HfWCN (No. 156); PBE (remark: doubtful: it includes the strain energy of another functional's geometry); E_f -0.59 eV/atom
HfSnO4 (No. 65), (010) surface, 6.8 Å film; PBEsol; electron affinity χ 4.91 eV
AgMg2GaSe2S2 (No. 31); PET-MAD-S 1.6 (machine-learned potential); volume 23.9 Å^3/atom
Ba2GeSe2TeS (No. 6); MACE-MPA-0 (machine-learned potential); E_f -1.31 eV/atom
In2Sc2Cd2O7N (No. 8), close pair; HSEsol; calculated maximum gap around the Fermi energy 1.242 eV; calculated E_gap (HOMO-LUMO) 0.692 eV
Mg3La3TlGa2 (P3), neutral La-on-Mg antisite, 27-atom cell; LDA (remark: doubtful); M_tot per cell 0.000 μ_B; maximum spin magnetic moment on a single atom 0.000 μ_B
beta-GaSe (P63/mmc), sheet, 4 layers; PBE+D3(BJ); energy of cleavage 0.30 J/m2
InGa2Sb3 (No. 44), (010) surface, 20.2 Å film; PBE+D3(BJ); ionisation energy 4.44 eV